Calculated properties

single Pd-for-Ir substitution 0.3 Å under the mixed Al–Ir termination of IrAl(110) by rev-vdW-DF2 => Pd height above the topmost atoms of the clean surface -0.19 angstrom, off-site displacement of Pd 0.06 angstrom, Pd–Al NN distance 2.55 angstrom, Pd–Ir NN distance 2.97 angstrom, q_Bader(Pd) -1.27 e, maximum relaxation distance of any host atom 0.05 angstrom
Pd in place of one Mo atom 1.7 Å below the Si-terminated hexagonal MoSi2(10-11) surface by rev-vdW-DF2 => Pd height above the topmost atoms of the clean surface -1.87 angstrom, off-site displacement of Pd 0.21 angstrom, Pd–Si NN distance 2.50 angstrom, q_Bader(Pd) -0.63 e, maximum relaxation distance of any host atom 0.28 angstrom